Task: estimate the DD-RSH-CAM result for CdPb2S3 (Immm).
Answer: computed band gap 1.14 eV

Task: estimate the r²SCAN result for AlNi6Zr (P4/mmm) (+3% biaxial strain in the (110) plane, other dimensions held).
Answer: electronic DOS in a window of about ±0.2 eV centered on the Fermi energy 0.767 states/eV per atom, strain energy 27.90 meV/atom and direction-averaged in-plane stress σip (positive for tension) 11.60 GPa

Task: estimate the PET-OMat-S (machine-learned potential) result for GaRu4Sr2GeAs2 (Amm2).
Answer: volume per atom 19.8 Å3/atom

Task: estimate the PET-OMAD-S (machine-learned potential) result for ZnRh2Nb (I4/mmm).
Answer: bulk modulus B0 214 GPa

Q: What does PBEsol give for Zr3N2 (R-3m) (at 4.5 GPa)?
A: The volume per atom is 13.9 Å3/atom.

Task: estimate the v2-sregTM result for GaZn2Sc3 (P-3m1) (+1.6% biaxial strain in the (0001) plane, other dimensions held).
Answer: electronic DOS in a window of about ±0.2 eV centered on the Fermi energy 0.755 states/eV per atom

Task: estimate the SG4 result for TiGeO4 (I-4m2) (-2.4% biaxial strain in the (110) plane).
Answer: computed band gap 2.44 eV

Q: What does r²SCAN give for Zn3Be3S2Se4 (Cm)?
A: The εs is 8.5.

Q: What does r²SCAN give for AgRh2La2 (P2/m) (-1.2% biaxial strain in the (001) plane)?
A: The longest La bond length in the first coordination shell is 2.827 Å and the perpendicular strain ε⊥ along the (001) normal is 0.932 %.

Q: What does HSE06 give for W2CuYO8 (P-1)?
A: The computed direct gap Eg,dir is 2.761 eV.

Task: estimate the PBEsol result for Pb3TeO4I2 (Amm2).
Answer: volume per atom 21.9 Å3/atom

Task: estimate the PBEsol+DMFT result for Pt2VS3Se3 (P3m1).
Answer: maximum PM-phase persistent d-shell moment 1.215 μ_B, largest instantaneous d-shell magnetic moment 2.105 μ_B and mass enhancement m*/m 2.012

Q: What does PET-OMAD-S (machine-learned potential) give for Pd3In2S2 (R-3m)?
A: The lowest zone-center optical phonon frequency (negative if imaginary) is 50.95 1/cm.

Task: estimate the r²SCAN result for Ir2Ti2La (I4/mmm).
Answer: ΔEf -0.88 eV/atom

Task: estimate the WC result for FeB-type titanium monosilicide (+0.5% biaxial strain in the (001) plane).
Answer: computed band gap 0.00 eV
Measurements on unstrained TiSi (Pnma) find a band gap of 0 eV (metallic, no gap).

Task: estimate the WC result for SnCeO4 (P4/mmm) (-4.5% biaxial strain in the (001) plane, other dimensions held).
Answer: computed band gap 1.09 eV